r2SCAN on r2SCAN+rVV10 geometries run on bare monoclinic HfO2(001), Co atom (bonded to 7 C, and to 2 Hf of the surface) of intact adsorbed CoCp(CO)2, coverage 0.95 per nm² (remark: the surface is metastable, as it has a lower form; a bond of the surface opens) finished: ground-state Bader charge of Co = 0.32 e, Q_Bader of Co (final state, incl. core-hole charge) = 0.25 e, adsorbate Bader electron gain in the core-hole state (overstates charge transfer) = 0.40
hybrid DFT (HSE06) run on F-substituted N site in an a-HfO₂ layer stack contacted by TiN(001) electrodes, in the electrode's outer plane at interface 1, at a site bonded to 5 Ti, 8.6×10¹³ per cm² (remark: one site in one model; only its sign was checked against measurements) finished: Δφ_bn (positive if EWF rises) = -0.07 eV
CCSD(T)//ωB97X-D3(BJ) run on gaseous Co(CO)2(NO)(NH3), name: amminedicarbonyl(nitrosyl)cobalt (remark: not checked against measurements) finished: IP_vert = 7.36 eV, adiabatic ionisation potential (AIP) = 7.05 eV, adiabatic EA (anion relaxes to weakly associated fragments) = 0.92 eV, E(neutral) − E(anion) at the optimised anion geometry (weakly bound fragments) = 2.53 eV
HISS + one-dimensional multiphonon theory with HSE06 coupling run on alpha-Al₂O₃, Cl atom occupying an O lattice site (Cl_{O}), net spin 1 μB at charge 0 and 0 μB at charge -1 (remark: one charge is never the lowest (negative U); near or past the s-wave limit, so it only shows fast capture; such values missed their lab check badly, and real capture can be far faster) finished: σ_n(T = 300 K) for direct multiphonon capture of an electron at a defect of charge 0 = 8.3e-14 cm²
DFT-PBEsol run on diffusion of the interstitial O in bulk fluorite CoSi2 (remark: not checked against measurements) finished: migration energy = 0.89 eV
hybrid DFT (HSE06) run on an N vacancy with added 2 H near the interface of pseudomorphic Al0.25Ga0.75N on GaN(0001), 1.6 Å into the GaN from interface 1, the Ga face, (0001), of GaN against Al0.25Ga0.75N (remark: one site in one model; the passivant doesn't stay bonded at the defect; its depth differs with its charge) finished: net spin polarization N↑ − N↓ in charge state +3 = 0.00 μ_B
LAK on r2SCAN geometries run on amorphous indium-gallium oxide (1:1 In:Ga), Ga atom (bonded to 4 O; 2.88 Å from the defect) at an O vacancy with one H 3.3 Å away (charge -1; as H on metal; the missing O was bonded to 1 In and 2 Ga; the metals nearest to the vacant site are In at 1.5 Å, Ga at 1.7 Å, Ga at 2.7 Å, Ga at 3.5 Å and In at 3.7 Å) (remark: such values missed their lab check; a learned potential made the glass; metals trap two of the electrons, and in HSE06 such forms are almost never as stable as charge +1) finished: NQCC C_Q for Ga-71 = 31.2 MHz
RPBE at r2SCAN's lattice run on hexagonal La₂O₃, Sr–Al defect pair (Sr_{La}–Al_{La}), charge -1, C1 but nearly Cs symmetry, local vibrational mode: the highest of 4, mainly a stretch of O-Al (remark: its lab check passed, but had no case like this) finished: wave number within the harmonic approximation = 656 1/cm
DFT (r2SCAN) run on amorphous gallium-zinc oxide (1:5 Ga:Zn), O atom (bonded to 4 Zn; 2.38 Å from the defect) at an O vacancy (charge +2; the missing O was bonded to 1 Ga and 3 Zn; nearest metals Zn at 1.8 Å, Zn at 2.1 Å, Zn at 2.3 Å, Ga at 2.5 Å and Zn at 3.2 Å) (remark: such values missed their lab check; a learned potential made the glass) finished: ¹⁷O QCC (C_Q) = -1.56 MHz, asymmetry parameter of the nuclear quadrupole interaction = 0.70
LAK on r2SCAN geometries run on amorphous gallium-zinc oxide (1:2 Ga:Zn), Zn atom (bonded to 4 O at 1.95 to 2.11 Å), defect-free, quenched sample 5 (remark: such values missed their lab check; a learned potential made the glass) finished: ⁶⁷Zn C_Q = 19.9 MHz
r2SCAN+rVV10 run on H-passivated Ge(100)-2×1 surface made up of H–Ge–Ge–H dimers, band of the Ge-N stretch of N bonded to two C and Ge (mixed with the motion of the slab's own bonds; the lower in wavenumber of 2 such; one mode per cell) at the reacting site after the step Ge-H* + Hf(NEtMe)4 → Ge-NEtMe* + HfH(NEtMe)3, 1.3 nm² cell (remark: not checked against measurements; the product may have lower forms) finished: infrared intensity per cell for polarization perpendicular to the surface = 2.5 km/mol
binary-encounter-Bethe (BEB) theory on G0W0 levels//ωB97X-D3(BJ) run on gaseous Ti(vinyl)4, name: tetravinyltitanium (remark: not checked against measurements) finished: electron-impact ionisation rate coefficient for Maxwellian electrons at kT = 2 eV = 9.7e-16 m³/s, electron-impact ionisation rate coefficient for Maxwellian electrons at kT = 3 eV = 7.1e-15 m³/s, electron-impact ionisation rate coefficient for Maxwellian electrons at kT = 5 eV = 4.2e-14 m³/s, electron-impact ionisation rate coefficient for Maxwellian electrons at kT = 10 eV = 2e-13 m³/s
rev-vdW-DF2 run on H transfer to the surface (SiH₃Cl* → SiH₂Cl* + H*) on the Si-terminated (112) slab of tetragonal WSi₂ with a preadsorbed O layer of 12.9 atoms nm⁻², 1.24 nm² cell (remark: this method missed its lab check on clean surfaces' barriers; the surface itself rearranges; it may split as it lands; may include a further rebuilding of the surface) finished: activation energy from the adsorbed reactant = 1.24 eV
LAK on r2SCAN geometries run on amorphous gallium-zinc oxide (2:1 Ga:Zn), O atom (bonded to 2 Ga and 1 Zn; 2.91 Å from the defect) at an O vacancy (charge 0; the missing O was bonded to 3 Ga; nearest metals Ga at 1.6 Å, Ga at 1.7 Å, Zn at 3.4 Å, Zn at 3.4 Å and Ga at 3.5 Å) (remark: such values missed their lab check; a learned potential made the glass; includes a lasting rearrangement of the glass) finished: ¹⁷O QCC (C_Q) = -4.44 MHz
DFT (r2SCAN) run on a-InGaZnO (In:Ga:Zn = 1:1:2), H atom (neighbours Zn at 1.69 Å (which has 3 O), Zn at 1.72 Å (3 O); nearest O at 2.60 and 2.84 Å) at an O vacancy holding one H (charge +1; as H on metal; the missing O was bonded to 1 Ga and 3 Zn; nearest metals Zn at 1.8 Å, Zn at 1.8 Å, Zn at 2.2 Å, Ga at 2.7 Å and Zn at 3.3 Å) (remark: such values missed their lab check, which had only other elements; a learned potential made the glass) finished: quadrupolar coupling C_Q(²H) = 0.054 MHz, asymmetry parameter of the nuclear quadrupole interaction = 0.39
HISS run on β-Ga₂O₃, vacancy–Mg defect pair (V_{Ga}–Mg_{Ga}), on the Ga site with 4 O neighbours at a mean 1.84 Å and the Ga site with 6 O neighbours at a mean 2.00 Å, net spin 1 μB at charge +1 and 2 μB at charge 0, in a metastable form at charge +1 and 0 (remark: the same atoms are lower as another defect; may be a broken-symmetry spin state; one charge is never the lowest (negative U); the pair isn't bound at some charges) finished: configuration-coordinate difference ΔQ between the q = +1 and q = 0 equilibrium geometries = 2.53 amu^½ Å, largest atomic displacement between the +1 and 0 charge states = 0.14 Å
DFT (r2SCAN) run on Ti at the Al site of the Σ11 (113) symmetric tilt grain boundary about [11̄0] in L1₂ Al₃Sc, 0.9 solute atoms per nm² (remark: not checked against measurements) finished: energy of segregation from the same kind of site in bulk Al₃Sc to the most stable site (negative if bound) = -0.29 eV
r2SCAN+rVV10 run on dimer-reconstructed Si(100)-(2×1) surface with each dimer atom capped by one F, etch step Br(g) → Br (on its neighbour Si), with the surface's Si-Si parted (the first reaction of Br• near the Si-Si dimer bond of (*Si)2(*SiF)SiF), 1.18 nm² cell (remark: its electronic state is in doubt; other bonds change too; the etchant has already bound at the start; the path was followed in a higher electronic state; the saddle may be that of another motion) finished: ΔZPE from the path's initial state to the transition state = -0.03 eV
ωB97X-D3(BJ) run on the gas-phase protolysis Al(N(CH3)2)3 + HBr → Al(N(CH3)2)2Br + HN(CH3)2 finished: entropy change of the reaction at 298 K and 1 bar = 38.3 J/(mol K), reaction zero-point energy change ΔE_ZPE = 14.5 kJ mol⁻¹
LC-ωPBE-D3(BJ)/SMD//B3LYP-D4 run on wet-chemical Si-Ge bond oxidation in SiGe (SiH(GeH₃)₂-GeH₃ cluster) by aqueous H₂O₂ containing HF, 3 further explicit waters, etchant at 1 mol/L, its parts already together, an alternative to the lowest path found, one-step oxidation (remark: this method missed its lab check; ωB97M-V's barriers for Ge and SiGe are far above those from measured etch rates) finished: Gibbs free energy of activation ΔG‡ at 25 °C for the greatest climb from the reactants or any previously reached minimum = 160.4 kJ mol⁻¹
r2SCAN+rVV10 on rescaled r2SCAN geometries run on orthorhombic TiSi₂ [Cmcm], B bound to the Si vacancy, the lowest of the inequivalent Si sites, B next to 2 Si and 6 Ti (remark: not checked against measurements) finished: binding energy E_b between the vacancy and the B interstitial (zero-point vibrations omitted, positive if binding is favourable) = 2.79 eV, zero-point-corrected vacancy binding energy E_bind of interstitial B (ZPE from r2SCAN, positive when binding is favorable) = 2.84 eV
ωB97M-V//ωB97X-D3(BJ) run on gas-phase dissociation LaCp2(SiH3)⁻ → LaCp(SiH3)⁻ + Cp (remark: not checked against measurements; a ground state's spin is unsure; spin-contaminated) finished: D(0 K) = 4.43 eV
LDA on r2SCAN+rVV10 geometries run on free-standing Hf₀.₅Zr₀.₅O₂ slab (parent phase: tetragonal P42/nmc, orientation: (101), cation layers: 6), indexed on a 3.6 × 3.6 × 5.2 Å cell, Hf and Zr in alternate planes, 1×2 cell, bare, doped with 2 Y for Hf and 1 O vacancy per 90 Å² cell, dopants in the second cation layer at the face with the lower vacuum level before doping (remark: not checked against measurements) finished: solution energy E_sol with respect to C-type Y₂O₃ and monoclinic HfO₂ = -0.590 eV per Y, change in vacuum level difference upon doping (initially higher-E_vac face minus initially lower-E_vac face) = 0.29 eV
r2SCAN+rVV10 run on α-cristobalite SiO2(101) with 4.9 single silanols per nm², band of the bend of CH bonded to two C and O (2 modes per cell) at the reacting site after the step O-HfCl3* + iPrOH → O-HfCl2(OiPr)* + HCl (earlier: HfCl4 binds at O-H and loses Cl as HCl), 1.6 nm² cell (remark: such values missed their lab check in r2SCAN+rVV10; the product may have lower forms) finished: harmonic freq. (intensity-weighted avg.) = 1354 1/cm, harmonic frequency of the deuterated isotopologue (D replacing H) = 1050 1/cm
ωB97M-V/C-PCM//B3LYP-D4 with no outer waters and a literature proton hydration energy run on aqueous [Ag(C₃H₂O₄)(H₂O)₂]⁻ ⇌ [Ag(C₃H₂O₄)(OH)]²⁻ + H₂O + H⁺, ligand, in any protonation state: malonate (remark: the same calculation in ωB97M-V/SMD missed its lab check) finished: −log K_a at 25 °C = 13.8
HISS + one-dimensional multiphonon theory with HSE06 coupling run on zincblende InP [F4̄3m], Tc atom occupying an In lattice site (Tc_{In}), net spin 1 μB at charge +1 and 0 μB at charge 0 (remark: other routes probably dominate; depends on where the coupling is taken; such values missed their lab check badly, and real capture can be far faster) finished: hole capture cross section by direct multiphonon emission at 300 K for the defect in charge state 0 = 1.8e-21 cm²
DFT (r2SCAN) run on low-density non-crystalline InGaZnO₄ (mass density 5.24 g/cm³), O atom (bonded to 1 In, 1 Ga and 1 Zn; 2.56 Å from the defect) at an O vacancy with one H 3.1 Å away (charge -1; as H on metal; the missing O was bonded to 1 In, 2 Ga and 1 Zn; the metals nearest to the vacant site are Zn at 1.6 Å, In at 2.0 Å, Ga at 2.3 Å, In at 3.2 Å and Ga at 3.4 Å) (remark: such values missed their lab check; a learned potential made the glass; it may ionize in a larger cell; metals trap two of the electrons, and in HSE06 such forms are almost never as stable as charge +1; the sign means little, as η is near 1) finished: ¹⁷O QCC (C_Q) = -4.99 MHz, asymmetry parameter of the nuclear quadrupole interaction = 0.93
r2SCAN ΔSCF on r2SCAN+rVV10 geometries run on TiO₂(001) (anatase, hydroxylated, terminal OH at 4.7 nm⁻²), C atom (bonded to N and 2 C; C-N 1.37 Å, C-C 1.40 to 1.41 Å) of intact adsorbed benzotriazole, coverage 0.78 per nm² (remark: not checked against measurements; the real surface's full reconstruction is left out) finished: core-level C 1s binding-energy shift (relative to C bonded to N and 2 C in gaseous benzotriazole, 1.38, 1.40 and 1.41 Å from its heavy neighbours) = 0.07 eV, initial-state part of the C 1s shift (relative to C bonded to N and 2 C in gaseous benzotriazole, 1.38, 1.40 and 1.41 Å from its heavy neighbours) = 1.18 eV, final-state (screening) part of the C 1s shift (relative to C bonded to N and 2 C in gaseous benzotriazole, 1.38, 1.40 and 1.41 Å from its heavy neighbours) = -1.11 eV
r2SCAN+rVV10 run on zinc blende Zn0.67Mg0.33O with Ga on 8.33% of the cation sites and compensating vacancies on 4.17% of the cation sites, stress-free, one quasi-random Zn26Mg16Ga4O48 cell (remark: not checked against measurements) finished: a-axis lattice constant = 4.538 Å
DD-r2SCAN run on alpha-BeO, beryllium divacancy (V_{Be}–V_{Be}), in its lowest form at each charge (remark: the spin is unsure; not checked against measurements) finished: min eig(P_ij), elastic dipole tensor, q = -1, E_F − E_VBM = 0 (positive for expansion) = 3.2 eV, intermediate principal component of the defect elastic dipole in charge state -1, Fermi energy at the valence-band maximum, positive for a defect that expands the host = 10.2 eV, most positive principal value of the elastic dipole tensor for charge state -1, Fermi level pinned at the VBM (positive for an expansive defect) = 11.1 eV
LC-ωPBE-D3(BJ)/SMD//B3LYP-D4 run on the aqueous cleavage of the Al-N bond of AlF2(H2O)-NHAl(OH)2(H2O) (a cluster model of AlN) by HF with H3O⁺, 3 further explicit waters, etchant at 1 mol/L, its parts already together, a path on which the metal first binds the new group (remark: this method missed its lab check; includes the metal's uptake of water; the metal may hold too few waters; forms with a further bridge, which can be much lower, were left out) finished: G_rel of the reactant complex (RC) at 25 °C, with the infinitely separated reactants set to zero = -55.6 kJ mol⁻¹, ΔG‡(TS1) vs. separated reactants (Al–F formation + H transfer, 25 °C) = -44.7 kJ mol⁻¹, free energy at 25 °C of the intermediate with the bond unbroken and a new non-aqua ligand on the metal centre, relative to the isolated reactants = -74.1 kJ mol⁻¹, G_rel(TS2) at 25 °C (Al–N bond rupture, isolated reactants = 0) = -20.2 kJ mol⁻¹, Gibbs free energy change from the separated reactants to the product complex at 25 °C = -129.5 kJ mol⁻¹
hybrid DFT (HSE06) run on zincblende GaP, K atom occupying a Ga lattice site (K_{Ga}) finished: distance between K and its nearest neighbor P in the 0 charge state = 2.78 Å, distance of the K atom from the lattice site, charge 0 = 1.20 Å, distance between K and its nearest neighbor P in the -1 charge state = 2.70 Å, distance of the K atom from the lattice site, charge -1 = 1.03 Å, distance between K and its nearest neighbor P in the -2 charge state = 2.73 Å, distance of the K atom from the lattice site, charge -2 = 0.95 Å